* HfN3TiV (I4mm), biaxially strained by -1.2% in the (001) plane: DFT (r2SCAN) strain normal to the (001) plane 0.596 %